1. orthorhombic TiNb$_{2}$WAl$_{12}$ intermetallic (Cmm2): r²SCAN-L DOS within ~0.4 eV of E$_{F}$ 0.207 states/eV per atom
2. quartz-type germanium dioxide, (10$\bar{1}$1) surface plane, slab thickness = 13.8 Å: r²SCAN+D3(BJ) conduction band minimum below the vacuum level 6.75 eV